Calculated properties

crystal	symmetry	case	theory	remark	result
Cu3K2RbP2	R-3m	+1.5% strain applied along the [11-20] axis	DFT-PBEsol	doubtful	conduction-band effective mass 0.39 m_e
C8H28F6N2O4V2	P-1	pressure: 1 GPa	r2SCAN+D3(BJ)	-	net spin moment 0.04 μ_B/atom
NbLa2LiO6	R3	-	DFT-r2SCAN	doubtful	conduction-band effective mass 2.12 m_e
CoLaSi2	Cmcm	-	DFT-PBEsol	-	density of electronic states g(E) within roughly 0.2 eV on either side of the Fermi level 0.614 states/eV per atom